Within hybrid DFT (HSE06), In$_2$ReH$_5$ (I4mm) is found to have a computed band gap of 1.7 eV. Ru$_4$Cu$_3$O$_{12}$ (Im$\bar{3}$) was studied in r²SCAN+U, where its computed band gap equals 0.0 eV. AcCeK$_2$O$_4$ (P2/m) was studied in hybrid DFT (HSE06), where its computed band gap equals 2.8 eV. In experiments on WS2 (P63/mmc), the band gap is 1.35 eV (2H, single crystal, 300 K, indirect, optical absorption). tungstenite (WS$_2$) (P6$_3$/mmc) was studied in hybrid DFT (HSE06), where its computed band gap equals 1.7 eV. Within hybrid DFT (HSE06), HfYSbO$_6$ (P$\bar{3}$1c) is found to have a computed band gap of 5.5 eV. PaCo$_2$Rb$_2$O$_6$ (Cm) was studied in r²SCAN+U, where its computed band gap equals 1.4 eV. Within hybrid DFT (HSE06), HgP$_2$ (P$\bar{3}$m1) is found to have a computed band gap of 0.1 eV. ordered Rb$_{1.5}$K$_{0.5}$S (P$\bar{4}$m2) was studied in r²SCAN+rVV10, where its computed band gap equals 2.3 eV. LuBa$_3$B$_9$O$_{18}$ (P6$_3$/m) was studied in DFT (r2SCAN), where its computed band gap equals 6.0 eV. MgRbBO$_3$ (P2$_1$3) was studied in hybrid DFT (HSE06), where its computed band gap equals 6.2 eV. C6H12Cl4Hg2N4 (Fddd) was studied in hybrid DFT (HSE06), where its computed band gap equals 3.8 eV. Ga$_6$Cs$_2$Ge$_3$S$_{14}$ (P$\bar{3}$m1) was studied in r²SCAN+rVV10, where its computed band gap equals 1.8 eV. LaSmCr2O8 (I-4m2) was studied in r²SCAN+U (remark: 4f levels left out), where its computed band gap equals 0.4 eV. Within hybrid DFT (HSE06), Cr$_2$SrTl$_2$O$_8$ (R$\bar{3}$m) is found to have a computed band gap of 3.5 eV. Within hybrid DFT (HSE06), C$_{30}$H$_{18}$F$_4$ (P$\bar{1}$) is found to have a computed band gap of 2.0 eV. NaK$_5$H$_6$ (C2/m) was studied in hybrid DFT (HSE06), where its computed band gap equals 4.3 eV. Within hybrid DFT (HSE06), W$_3$O$_7$F (Cmmm) is found to have a computed band gap of 0.0 eV. TbSmNa$_2$Se$_4$ (P2/m) was studied in r²SCAN+rVV10 (remark: 4f levels left out), where its computed band gap equals 2.1 eV. Within DFT (r2SCAN), CaTiPt2 (P4/mmm) is found to have a computed band gap of 0.0 eV. VAlO$_4$ (P$\bar{1}$) was studied in hybrid DFT (HSE06), where its computed band gap equals 4.7 eV. Within DFT (r2SCAN), RbSc3O5 (Pnma) is found to have a computed band gap of 4.4 eV. C11H4F3NS (P-1) was studied in r²SCAN+rVV10, where its computed band gap equals 3.5 eV. Mo2Mn3Si (P63/mmc) was studied in DFT (r2SCAN), where its computed band gap equals 0.0 eV. CoNiNa$_2$F$_8$ (Cmmm) was studied in hybrid DFT (HSE06), where its computed band gap equals 3.6 eV. Within hybrid DFT (HSE06), HfLiRbSe$_3$ (Cmcm) is found to have a computed band gap of 1.9 eV. monoclinic Cl₆IOs (C2/m, no. 12) was studied in r²SCAN+rVV10, where its computed band gap equals 0.3 eV. KCmTe$_4$ (P4/nbm) was studied in hybrid DFT (HSE06), where its computed band gap equals 0.8 eV. NpPb$_2$KBr$_8$ (P2/m) was studied in r²SCAN+rVV10, where its computed band gap equals 1.9 eV. Within hybrid DFT (HSE06), Pt$_{12}$Fe$_3$W (P4/mmm) is found to have a computed band gap of 0.0 eV. OsHgY$_2$O$_8$ (Cmmm) was studied in hybrid DFT (HSE06), where its computed band gap equals 1.3 eV. CuAsF$_5$ (C2/c) was studied in hybrid DFT (HSE06), where its computed band gap equals 4.7 eV. C$_{16}$H$_{20}$BrN (P2$_1$) was studied in hybrid DFT (HSE06), where its computed band gap equals 4.5 eV.